Calculated properties

1. OH/TaC(100), clean surface, molecular adsorption, coverage 0.78 nm⁻²: rev-vdW-DF2 shortest bond from adsorbate O to surface Ta 1.94 Å